Simulation summary

Compound  Symmetry  Method  Remark  Result  measured
wurtzite gallium phosphide  P6_3mc, no. 186  BLYP  doubtful  mean clamped-ion dielectric constant 10.82; n_avg (long-wavelength limit, mean over directions) 3.290  GaP (F-43m): electronic permittivity = 9.11 (300 K); GaP (sphalerite, F-43m): refractive index = 3.2
CaYSeS  R3m  HSE12s  without LO-TO splitting  top zone-centre optical mode 280 cm⁻¹  -
Rb3ICl2F6  C2/m, no. 12  GGA-PBEsol  -  crystal density 2.934 g/cm3; mean nearest-neighbour (NN) spacing 2.162 Å; lattice parameter a 7.963 Å; lattice parameter b 13.77 Å; unit-cell edge length c 6.386 Å; ∠(a, c) of the conventional cell 113.3 degrees  -
Rb2TaSBr5  I4mm  HSE  without LO-TO splitting  top zone-centre optical mode 487 cm⁻¹  -